Calculated properties

With PET-MAD-S 1.6 (machine-learned potential), we obtain for LaTlS2 (space group R-3m, rhombohedral) an enthalpy of formation of -1.78 eV per atom.
Calculations on Sc3Sb2S (space group P-3m1, trigonal) with PBEsol yield an enthalpy of formation of -1.29 eV per atom.
Calculations on Ta2Ti2CN (space group P-3m1) with vdW-DF3-opt1 yield an enthalpy of formation of -1.04 eV per atom.
Calculations on ordered ZnS0.4Se0.4Te0.2 (space group R3m, rhombohedral) with PET-OMat-S+D3(BJ) (machine-learned potential) yield an enthalpy of formation of -0.65 eV per atom.
With LDA, we obtain for zinc metasilicate (space group C2/m, monoclinic) (remark: doubtful: it includes the strain energy of another functional's geometry) an enthalpy of formation of -2.49 eV per atom. As measured, ZnSiO3 (phase not stated) has a formation enthalpy of -1260 kJ/mol (298 K).
With PBEsol, we obtain for ScB4N5 (space group I-4m2, tetragonal) an enthalpy of formation of -1.02 eV per atom.
Calculations on Cs3NbSe3Te (space group R3m, rhombohedral) with r2SCAN yield an enthalpy of formation of -1.29 eV per atom.
With RPA@r2SCAN, we obtain for ZrCu2Zn (space group Fm-3m, cubic) an enthalpy of formation of -0.24 eV per atom.
With PBEsol+D3(BJ), we obtain for SiAsH (space group R3m, rhombohedral) (remark: doubtful: it includes the strain energy of another functional's geometry) an enthalpy of formation of 0.06 eV per atom.
With r2SCAN, we obtain for dolomite-type SrMgC2O6 an enthalpy of formation of -2.36 eV per atom.
With r2SCAN, we obtain for Sc2TiRu3Si3 (space group Amm2) an enthalpy of formation of -0.96 eV per atom.
Calculations on ordered MoGe0.25Sn0.75 (space group P-43m, cubic) with HSE06 yield an enthalpy of formation of 1.47 eV per atom.
With WC, we obtain for NbWVC3 (space group Cm, monoclinic) (remark: doubtful: it includes the strain energy of another functional's geometry) an enthalpy of formation of -0.17 eV per atom.
With r2SCAN, we obtain for ordered Ga0.375Al0.625P (space group R3m, rhombohedral) an enthalpy of formation of -0.66 eV per atom.
With mBEEF, we obtain for BaIrSnO6 (space group P312) (remark: not the ground state) an enthalpy of formation of -1.70 eV per atom.
With r2SCAN, we obtain for Ti6LiAs2 (space group P-62m, hexagonal) an enthalpy of formation of -0.47 eV per atom.
Calculations on ordered AlP0.75Sb0.25 (space group R3m, rhombohedral) with r2SCAN-L yield an enthalpy of formation of -0.56 eV per atom.
With MACE-MPA-0 (machine-learned potential), we obtain for Au7Sn (space group Fm-3m, cubic) an enthalpy of formation of -0.01 eV per atom.
Calculations on AgHg2BSe2S2 (space group Pmn2_1, orthorhombic) with PBEsol yield an enthalpy of formation of -0.20 eV per atom.
With PBEsol, we obtain for ordered Mg0.4Hg0.2Zn0.4O (space group R3m, rhombohedral) an enthalpy of formation of -1.66 eV per atom.
With r2SCAN+SOC, we obtain for LuNbS4 (space group C2/c, monoclinic) (remark: doubtful: it includes the strain energy of another functional's geometry) an enthalpy of formation of -1.50 eV per atom.
Calculations on Au3B2 (space group R-3c, rhombohedral) with PET-OMAD-S (machine-learned potential) yield an enthalpy of formation of 0.49 eV per atom.
With optB86b-vdW, we obtain for Hf3TiN3 (space group R3m, rhombohedral) (remark: doubtful: it includes the strain energy of another functional's geometry) an enthalpy of formation of -1.66 eV per atom.
Calculations on In4AlP4As (space group I-4m2) with PBEsol yield an enthalpy of formation of -0.27 eV per atom.